Calculations on Sr2Ta2O7 in C2/m with DFT-PBEsol yield an orientationally averaged electronic relative permittivity ε<sub>r</sub>,∞ of 3.311 and a long-wavelength index of refraction (isotropic average) of 1.820.